Computed values

r2SCAN+U+rVV10 gives BiNi2TaRe2O14 [P3, #143] a bulk modulus of 54 GPa.
r2SCAN+U gives YFe2O5 [P-1, #2] a theoretical density of 5.00 g/cm3 and an E_hull (compound itself excluded from the hull) of 105 meV atom⁻¹.
learned potential, on a structure that it relaxed and DFT didn't predicts that a (021)-oriented YGe3 surface [Cmcm, #63] (slab: large) has an oxygen adsorption energy predicted by a machine-learning interatomic potential on a structure optimised by the potential rather than by DFT of -1.24 eV.
DFT-r2SCAN predicts that RbHf6N7 [P3m1, #156] has a shear modulus G of 123 GPa and a modulus of elasticity in tension of 304 GPa.
DFT-r2SCAN predicts that Ba3ZnTa2O9 [P-3m1] has a shear modulus G of 74 GPa and a modulus of elasticity in tension of 190 GPa.
DFT-r2SCAN predicts that the (11-1) surface of diopside (CaMgSi2O6) [C2/c] has a surface energy σ of 1.22 J/m².
DFT-r2SCAN gives MoIrPt2 [C2/m, #12] a shear modulus G of 158 GPa and a modulus of elasticity in tension of 404 GPa.
DFT-r2SCAN gives NaCu5V2O12 [Pn-3, #201] (remark: the magnetic order is undecided) a net magnetization of 0.10 μB/atom.
r2SCAN+rVV10 predicts that Tl2Sc7N6 [P6_3/mmc, #194] has a bulk modulus of 152 GPa.
DD-r2SCANH with spin-orbit coupling gives BaHgS2 [Pmc2_1, #26] a calculated band-gap energy of 2.28 eV.
DFT-HSE06 gives LiMnScWO6 [R3, #146] a calculated min. direct gap of 3.49 eV, a theoretical density of 5.79 g/cm3 and an E_hull (compound itself excluded from the hull) of 48 meV atom⁻¹.
DFT-r2SCAN gives a (103)-oriented SrRhGe3 surface [P4/nmm, #129] a surface energy σ of 0.54 J/m².
r2SCAN+rVV10 gives CsLa4InTe4 [P2/m] a ΔEf of -1.53 eV per atom.
DFT-r2SCAN predicts that IrPd12Pt12Cu7 [P4/mmm] has a shear modulus G of 68 GPa and a modulus of elasticity in tension of 185 GPa.
DFT-PBEsol gives MgAs2O6 [P-31m] a calculated min. direct gap of 3.31 eV.
DFT-r2SCAN gives a (100)-oriented Co2GaGe surface [P2_1, #4] (remark: on (100), next to Co) a H2 dissociation barrier relative to the adsorbed molecule at the r2SCAN level of 0.08 eV, a r2SCAN transition-state energy for H2 dissociation of -0.46 eV and a H2 dissociated-state energy with the fragments next to each other (r2SCAN meta-GGA) of -0.46 eV.
HSEsol predicts that TlAg3Mg8Ga4Se16 [Imm2, #44] has a calculated band gap with SOC of 1.46 eV, a theoretical density of 4.59 g/cm3 and an E_hull (compound itself excluded from the hull) of 50 meV atom⁻¹.
DFT-r2SCAN gives a (102)-oriented SrAl2ThO6 surface [P4/mmm, #123] a surface energy σ of 1.62 J/m².
r2SCAN+rVV10 predicts that BaLa2Ga5 [R-3m] has a ΔEf of -0.73 eV per atom.
DFT-r2SCAN gives Th5Si4 [P6/mmm, #191] a ΔEf of -0.70 eV per atom.
r2SCAN+rVV10 gives Ba2MgIr2 [Immm, #71] (remark: the magnetic order is undecided) a net magnetization of 0.00 μB/atom.
DFT-r2SCAN predicts that Ni15Ir8B6 [Fm-3m, #225] has a volume per atom of 10.9 Å3/atom.
DFT-r2SCAN gives BeCoRhO4 [P4_122, #91] a shear modulus G of 120 GPa and a modulus of elasticity in tension of 307 GPa.
DFT-r2SCAN predicts that a (001)-oriented Pd6B surface [Pmn2_1, #31] has a r²SCAN adsorption energy E_ads of molecularly adsorbed CO2 of -0.22 eV.
DFT-r2SCAN gives a (100)-oriented TiTaFeCoAs2 surface [Pmn2_1, #31] (spin-paired calculation) a surface energy σ of 2.32 J/m².
Experiment gives BaO (Fm-3m) a band gap of 4.2 eV (single crystal). DFT-HSE06 gives BaO [P6_3/mmc, #194] a calculated band-gap energy of 3.82 eV.
the study of a defect (r2SCAN, against HSE06's band edges, with one trapped carrier's self-interaction removed) gives P on S's site in Li2HgAl2S5 [Cm] a ΔHf of the defect at EF = E_VBM + Eg/2 in its most favorable growth limit of 1.11 eV.
r2SCAN+rVV10 gives a (104)-oriented BaMg2Bi2 surface [I4/mmm, #139] (remark: may be polar) a surface energy σ of 0.57 J/m².
r2SCAN+rVV10 predicts that BiRhS [P2_13, #198] has a volume per atom of 19.4 Å3/atom.
DFT-HSE06 predicts that CdIn2SnN4 [I-42m, #121] has a calculated band-gap energy of 0.53 eV.
r2SCAN+rVV10 predicts that LiAsTeO6 [P321] has a theoretical density of 5.58 g/cm3, an E_hull (compound itself excluded from the hull) of 27 meV atom⁻¹ and a cohesion energy of 4.11 eV per atom.
r2SCANh predicts that LiBa24N8F23 [Cm, #8] has a calculated band-gap energy of 0.68 eV.